First-principles data

[r2SCAN+rVV10] RhTe(10-10) on cubic C(110): shortest distance across = 2.08 Å
[r2SCAN+rVV10] Ag(001) on Ga2O3(01−12) (corundum structure): spacing = 2.15 Å